bare Cu(111), ordered monolayer of the carboxylic acid C12H22O2 (R-COOH → RCOO* + ½ H2, R = undec-10-enyl), 3.64 molecules per nm², 1 per cell | rev-vdW-DF2 | N_gauche in the tails 0 per cell | mean count of surface attachment bonds 2 per molecule | average O–Cu bond length (molecule–surface) 2.00 angstrom